Simulation summary

6-cation-layer unsupported (001) slab of anatase TiO₂ (space group I41/amd), at +2% biaxial strain, bare by r²SCAN on r²SCAN+rVV10 geometries (remark: not checked against measurements; these methods wrongly put other TiO2 phases below rutile) => energy relative to the bulk rutile (P42/mnm) phase without strain 356.9 meV per cation, energy of the equally strained crystal that it was cut from relative to the bulk rutile (P42/mnm) phase without strain -18.2 meV per cation